DFT results

| crystal | space group | case | method | remark | result | lab value |
|---|---|---|---|---|---|---|
| ordered LiTa₀.₅Nb₀.₅O₃ | P4/m | at 2 GPa | HSE06@PBE | - | calculated VBM–CBM gap 3.94 eV | - |
| PbHfBa₂O₆ | P4/mmm | - | PBEsol | - | calculated direct band gap 0.779 eV | - |
| NbTa₆C₇ | Immm | - | PET-OMat-S (machine-learned potential) | - | isotropic shear modulus μ (Hill approximation) 176.3 GPa; Hill-averaged Young's modulus 445.5 GPa; Poisson's ratio (Hill) 0.264; aggregate compressional wave velocity VP 6.423 km s⁻¹; shear sound speed (polycrystalline) 3.639 km s⁻¹; Debye temperature from elastic constants 537.7 K | - |
| PbCd₃S₃Se | P3m1 | with the lattice vectors of Cd₃HgS₃Se | PBEsol | - | mh* (harmonic average over directions) 0.964 m₀ | - |
| columbite TiO₂ | - | - | LDA | - | lowest optical phonon frequency at Γ (imaginary shown as negative) 159.1 cm-1; mean electronic dielectric constant ε∞ 7.586; mean long-wavelength refractive index 2.754 | TiO2 (phase not stated): refractive index 2.58; TiO2 (rutile, P42/mnm): electronic permittivity 7 (single crystal, direction not clearly stated) |
| AlTiIn₂SbAs₃ | Cm | - | PBEsol | - | ρ 5.088 g/cc; nearest-neighbor distance averaged over all atoms 2.540 Å; cell parameter a 13.65 Å; cell length b 4.224 Å; unit-cell parameter c 7.520 Å; conventional-cell β 101.4 degrees | - |
| AlScYN₃ | Amm2 | at 8 GPa | r²SCAN | - | cell parameter a 4.482 Å; cell length b 4.510 Å; unit-cell parameter c 13.66 Å; ρ 4.880 g/cc; nearest-neighbor distance averaged over all atoms 2.118 Å; minimum distance from Al to its nearest neighbors 1.910 Å | - |
| Re3MoO12 | Im-3m | - | PET-OMAD-S (machine-learned potential) | - | lowest optical phonon frequency at Γ (imaginary shown as negative) 74.38 cm-1 | - |
| Ca₃CTe | Pm3̄m | - | rSCAN | without LO-TO splitting | highest optical phonon frequency at Γ 345 cm-1 | - |
| InGaSeTe | - | sheet, +1.2% biaxial strain in its plane | PBE0@PBE | - | calculated VBM–CBM gap 1.83 eV | - |
| ordered ZnS₀.₅Se₀.₅ | P3m1 | +3% biaxial strain parallel to (0001), zero out-of-plane strain | PBEsol | - | calculated VBM–CBM gap 1.25 eV | - |
| ordered LuTa₀.₅Nb₀.₅O₄ | P2 | -2.25% axial strain along [100] at fixed cross-section | MACE-MPA-0+D3(BJ) (machine-learned potential) | - | strain energy Es 6.593 meV atom⁻¹; applied uniaxial stress (σ > 0 for tension) -8.104 GPa | - |
| HfGeO₄ | R3̄m | - | HSE06 | - | calculated direct band gap 3.469 eV | - |
| ZnSiO₃ | C2/m | +3% [010] uniaxial strain | LAK | - | electron effective mass 0.33 m₀ | - |
| FePtNi6 | Pmm2 | - | PBE | - | electronic density of states near the Fermi level (within about 0.2 eV) 1.316 states/eV per atom; spin polarization near the Fermi level -72.56 %; maximum spin magnetic moment on a single atom 2.932 μB | - |
| GeSiO4 | C2221 | +1% biaxial strain in the (010) plane | MACE-MPA-0 (machine-learned potential) | - | mean atomic volume 16.0 Å³/atom | - |